First-principles data

| crystal | symmetry | case | functional | remark | CBM effective mass [m0] |
|---|---|---|---|---|---|
| SnGeO4 | I-4m2 | - | HSE06 hybrid DFT | - | 0.26 |
| BaCaO4 | Cmmm | 1 + 1 superlattice | OFR2 | - | 0.66 |
| Ti₂Ru₃BiSb | R3m, no. 160 | m/n superlattice, m = 2, n = 2 | DFT (PBEsol) | doubtful: the gap is so narrow that the bands may be inverted | 0.71 |
| LaBrClI | P1̄, no. 2 | m/n superlattice, m = 2, n = 2 | revTPSS | - | 3.55 |